DFT results

CrSbSe4 [C2/m, #12], 121Sb nuclear gamma resonance (NGR) spectrum by r2SCAN+rVV10 -> Mössbauer quadrupole coupling of antimony 1.96 mm/s, V_zz(Sb) -4.48 ×10²¹ V/m², Sb-site field-gradient asymmetry parameter 0.36